| formula | space group | system | functional | formation energy [eV per atom] |
|---|---|---|---|---|
| SbO(AsO$_{4}$) | P2$_{1}$2$_{1}$2$_{1}$ | - | r2SCAN | -1.39 |
| LaRuF$_{7}$ | P2$_{1}$/c | - | r²SCAN+rVV10 | -3.10 |
| Mg2SnO4 | I4/mmm | - | r²SCAN+rVV10 | -2.45 |
| ZnMo$_{2}$O$_{5}$ | Cm | - | r2SCAN | -1.97 |
| Pd$_{9}$Te | P4/nmm | - | r2SCAN | -0.08 |
| Hf$_{5}$Ti$_{2}$B$_{2}$ | Cmc2$_{1}$ | - | r2SCAN | -0.35 |
| Sr$_{3}$ScTiO$_{6}$ | R-3c | - | r²SCANh | -3.30 |
| CrIr$_{2}$O$_{7}$ | Immm | - | r²SCAN+rVV10 | -1.18 |
| NbMn$_{3}$Ru$_{5}$ | R3 | - | r2SCAN | -0.03 |
| GaGeCO$_{6}$ | P2$_{1}$/c | - | r²SCAN+rVV10 | -1.59 |
| Cu$_{3}$Co$_{6}$Se$_{8}$ | P-4m2 | - | r2SCAN | -0.21 |
| Li$_{4}$O(O$_{2}$) | C2/m | - | r2SCAN | -1.66 |
| Fe$_{2}$AlVO$_{6}$ | P1 | - | r²SCAN+U | -2.29 |
| Sr$_{5}$Be$_{10}$Sc$_{4}$O$_{21}$ | Imm2 | - | r2SCAN | -3.08 |
| YAu3S3 | P2/c | - | r²SCAN+rVV10 | -0.86 |
| Pd$_{6}$GaSb$_{2}$ | P-62m | - | r2SCAN | -0.54 |
| ordered Ba0.5Sr0.5HfN2 | P4/nmm, No. 129 | - | r2SCAN | -1.59 |
| HfGeAs$_{2}$ | Pmm2 | - | r²SCAN+rVV10 | -0.55 |
| Cu$_{2}$CTe$_{3}$ | P2$_{1}$/m | - | r²SCAN+rVV10 | 0.01 |
| RhOF | Pnma | - | r2SCAN | -1.22 |
| RbBaNbO$_{4}$ | P4/nmm | - | r2SCAN | -2.86 |
| V$_{5}$Al$_{2}$C$_{3}$ | R-3m | - | r2SCAN | -0.60 |
| SiN$_{2}$O$_{7}$ | P1 | - | r²SCAN+rVV10 | -1.05 |
| Cs$_{4}$AsS$_{5}$ | C2/m | - | r2SCAN | -1.07 |
| V$_{2}$WO$_{8}$ | Cm | - | r2SCAN | -2.39 |
| Ni11S24 | P2/m | - | PBEsol | -0.34 |
| Cu$_{5}$RuO$_{4}$ | C2/m | - | r2SCAN | -0.62 |
| Ta$_{3}$MoS$_{8}$ | Cm | - | r²SCAN+rVV10 | -1.15 |
| CaTi$_{4}$O$_{9}$ | P4/n | - | r2SCAN | -3.26 |
| Ca2OCl2 | R-3m | - | r²SCAN+rVV10 | -2.85 |
| Hf$_{2}$Zr$_{2}$Mn$_{6}$InGa | P-3m1 | - | r2SCAN | -0.25 |
| Ta$_{4}$C$_{3}$ | Cmmm | spin-paired calculation | r2SCAN | -0.66 |